crystal	space group	case	functional	substitution energy E$_{sub}$ [eV]
ScNi6Si6	P-31m	Co substituting for Ni, 1 in 18	PET-OMat-S (machine-learned potential)	-0.1